Simulation summary

diffusion of the pair of substitutional B and a vacancy on Si sites along the (103)[010] symmetric tilt grain boundary in C11b WSi2
functional: PBEsol
remark: not checked against measurements
segregation energy from the same defect in bulk WSi2 (negative if bound): -1.64 eV